Simulation summary

At the GGA-PBEsol level, AgKMgTe2 in I-4m2, no. 119 shows a calculated E_gap of 1.37 eV.